Calculated properties

Within ωB97M-V//r2SCAN+rVV10, the etch step (*O)2SiF(OH) + HF(g) + HF(g) → (*O)2SiF2 + HF(g) + H2O(g) (HF replacing OH, with a second HF as the proton's relay) on amorphous SiO2 (4.1 OH/nm²) (one Si at the site coordinated before the step to F at 1.59 Å and O at 1.59, 1.61 and 1.63 Å, 1.45 nm² simulation cell) (remark: r2SCAN+rVV10 missed its lab check on barriers; one patch of a glass that a learned potential made; one site of one small amorphous model; the reference surface relaxed to a lower form; the surface is metastable, as it has a lower form) is found to have an activation barrier (from the adsorbed state) of 0.75 eV, a transition-state energy (relative to the separated reactants) of -0.25 eV, a reverse barrier (from the adsorbed products) of 0.93 eV and an overall barrier (largest rise from any state to a later one, desorption included) of 0.95 eV.
The reaction SiCl4(g) → SiCl3* + Cl* (dissociative adsorption) at two bonded surface atoms (bare Ge and bare Ge) on otherwise H-covered Ge(110) (1.36 nm² cell) was studied in HSE06-D3(BJ)//r2SCAN+rVV10 (remark: r2SCAN+rVV10 missed its lab check on barriers), where its activation barrier (from the adsorbed state) equals 0.60 eV, its transition-state energy (relative to the separated reactants) equals 0.06 eV, its reverse barrier equals 1.83 eV and its overall barrier (largest rise from any state to a later one) equals 0.60 eV.
Within RPBE//r2SCAN+rVV10, the reaction Hf(NMe2)4 → Hf(NMe2)3* + NMe2* (Hf(NMe2)4 = tetrakis(dimethylamido)hafnium) on pristine W(110) (1.13 nm² supercell) (remark: r2SCAN+rVV10 missed its lab check on barriers; a higher saddle may lie on the way) is found to have an activation barrier (from the adsorbed state) of 0.45 eV and a transition-state energy (relative to the separated reactants) of 0.25 eV.
The reaction [C4H10N]H* + RuO4 → [C4H10N]ORuO2(OH)* at a full inhibitor layer of butylamine (bound by BuNH2 → C4H11N*; 1.7 per nm²), less one molecule per cell, on amorphous Si3N4 with 4.3×10¹⁴ cm⁻² NH2 and 4.3×10¹⁴ cm⁻² NH (1.16 nm² supercell) was studied in optB88-vdW//r2SCAN+rVV10 (remark: not checked against measurements; a higher saddle may lie on the way; a lower path may exist; an unconfirmed saddle; its edge-sharing tetrahedra may be unusually reactive; one patch of a glass that a learned potential made; the adsorbed precursor is ionized, so this holds only at about one per cell; the slab has a lower form), where its activation barrier (from the adsorbed state) equals 1.09 eV.